Calculated properties

Ag1 Ba1 Na1 S4 Sn1 in I-4, under 3 GPa | HSE06 | computed smallest direct gap 2.853 eV
Al1 As4 Ga1 In4 P2 in Cm, +0.75% (001) biaxial strain | HSE06 | lowest optical phonon at the zone centre (negative if imaginary) 49.06 cm⁻¹
Cd3 S1 Te2 in Imm2 | r²SCAN | formation energy -0.63 eV/atom
Pt2CuGa in Cmmm | HSE06 | density of states within about 0.2 eV of the Fermi level 0.224 states/eV per atom | mean Fermi velocity 10.40 10⁵ m/s
Al4 Ga3 In1 La2 in Amm2, under uniaxial strain of +1.6% in the [001] direction | r²SCAN | lowest optical phonon at the zone centre (negative if imaginary) 74.89 cm⁻¹
FeB-type TiSi in Pnma, +1.12% shear strain between [100] and [010] | r²SCAN | mean distance to the nearest neighbour 2.474 Å | shortest distance from Si to its first shell of neighbours 2.387 Å | longest distance from Si to its first shell of neighbours 2.753 Å
Ta2 Ti1 W3 in P-3m1 | r²SCAN | lattice constant a 4.563 Å | lattice constant c 5.504 Å | density 16.09 g/cm³ | mean distance to the nearest neighbour 2.751 Å
wurtzite AlN in P63mc, +0.75% [0001]/[1-100] shear strain | HSE06 | computed band gap 5.64 eV; vs measured: unstrained AlN (adamantine, P63mc): band gap = 6.2 eV (300 K)
Ag3 Rb3 Sb2 in R-3m | DD-RSH-CAM | computed band gap 2.06 eV
Ga1 Ta1 V1 in Imma, +0.5% (100) biaxial strain | MACE-MPA-0 (machine-learned potential) | lowest optical phonon at the zone centre (negative if imaginary) 83.15 cm⁻¹
Cd1 Ge1 K2 S4 in I-4, keeping the K2CdGeSe4 lattice | r²SCAN (remark: without LO-TO splitting) | highest zone-center phonon frequency 348 cm-1
Re1 S1 Se3 W1 in Pmn21 | rVV10 | volume 20.5 Å³/atom
As2 Ga5 N3 in R3m, -2% (10-10) biaxial strain | r²SCAN | energy relative to the unstrained cell 9.468 meV/atom | mean in-plane stress, positive in tension -4.904 GPa
C1 Lu3 in Immm | PBEsol | bulk modulus 68 GPa
Ti3WIn2 in P4/mmm | r2SCAN+SOC | density of states within about 0.2 eV of the Fermi level 0.584 states/eV per atom
Ge1 In1 S3 in C2/m, -2% (001) biaxial strain | r2SCAN+D3(BJ) | lowest optical phonon at the zone centre (negative if imaginary) 29.80 cm⁻¹
NbRuRhPt in Pmmm | r2SCAN-L | formation energy -0.50 eV/atom
Ti3Ta3C2N4 in P3m1, on the lattice of Ti3V3C2N4 | optPBE-vdW | density of states within about 0.4 eV of the Fermi level 0.343 states/eV per atom
Cs1 I3 K2 in P-3m1 | WC | computed smallest direct gap 3.769 eV
Cd1 Pb4 S1 Se4 in I-4m2, keeping the CdHg4SSe4 lattice | HSE06 | computed band gap 0.26 eV
ordered PtS1.25Se0.75 in Pm | HSE06+D3(BJ) (remark: doubtful: it relaxed to a cell whose proportions differ from the given one's by over 8%) | computed band gap 0.12 eV
Cl4 Cs1 F2 K1 Mn1 in I-4m2 | r2SCAN+rVV10 | formation energy -2.19 eV/atom
P1 Ta1 in I41md, -1.6% (001) biaxial strain | MACE-MPA-0 (machine-learned potential) | volume 15.2 Å³/atom
BeCd3S2Se2 in R3m | PET-MAD-S 1.6 (machine-learned potential) | formation energy -0.58 eV/atom
Ga1 I1 Se1 in C2/m | LDA (remark: doubtful) | mean electron effective mass 0.34 m_e
Se2 Ti1 in Pbcn, -2.4% (001) biaxial strain | vdW-DF-C09 (remark: doubtful) | density of states within about 0.4 eV of the Fermi level 0.404 states/eV per atom
ordered SnS0.4Te0.6 in Cm | LDA (remark: without LO-TO splitting) | highest zone-center phonon frequency 215 cm-1
Ag1 Ga2 Li1 S4 in I-42m, +2.4% (001) biaxial strain | PBEsol | energy relative to the unstrained cell 5.668 meV/atom | mean in-plane stress, positive in tension 1.869 GPa
Ta4NbW in C2/m, -1.6% biaxial strain in the (010) plane | PBEsol (remark: without LO-TO splitting) | highest zone-center phonon frequency 217 cm-1
Ag3 Ba2 Li1 Y2 in I4mm, under uniaxial strain of -1.5% in the [001] direction | PBEsol | volume 27.4 Å³/atom
Al1 Cu1 S1 Te1 in I212121 | SCAN (remark: doubtful: it includes the strain energy of another functional's geometry) | formation energy -0.61 eV/atom
At2 Zn1 in C2/c | HSE06+D3 | computed band gap 3.19 eV